BiTaF6 (space group C2/m)
functional: r2SCAN+rVV10
highest ²⁰⁹Bi NQR frequency: 370.2 MHz

demicheleite-(Cl) (BiSCl) (space group Pnma)
functional: r2SCAN+D4
highest ²⁰⁹Bi NQR frequency: 62.6 MHz

YBi2O4Cl (space group P4/mmm)
functional: r²SCAN
highest ²⁰⁹Bi NQR frequency: 44.6 MHz

BiSbBr2 (space group C2/m)
functional: r2SCAN+D4
highest ²⁰⁹Bi NQR frequency: 234.9 MHz

K4ZnBi2 (space group R-3m)
functional: r2SCAN+rVV10
highest ²⁰⁹Bi NQR frequency: 49.56 MHz

tetragonal BiOCl (space group P4/nmm)
functional: r2SCAN+D4
highest ²⁰⁹Bi NQR frequency: 24.3 MHz